The reaction O-Si(OEt)3* + N2H4 → O-Si(OEt)2(NHNH2)* + EtOH (co-reactant's ligand exchange; following O-H* + Si(OEt)4 → O-Si(OEt)3* + EtOH; the grafted Si is bonded to one O of the surface) on α-cristobalite SiO2(101) with 4.9 single silanols per nm² (1.63 nm² cell) was studied in rev-vdW-DF2//r2SCAN+rVV10 (remark: not checked against measurements), where its E(pre-reaction complex) − E(surface) − E(gas-phase reactant) equals -0.87 eV, its final-state energy with the by-product desorbed, referenced to the isolated reactants equals 0.51 eV, its E(separated products) − E(separated reactants) at the best site found equals 0.35 eV, its pre-desorption reaction energy E_rxn (vs. separated reactants) equals -0.08 eV and its energy required to desorb the gaseous product equals 0.60 eV.